{"formula": "malayaite (CaSnSiO5)", "xc": "revPBE", "C33 [GPa]": 181, "C44 [GPa]": 40.5, "C66 [GPa]": 42.7}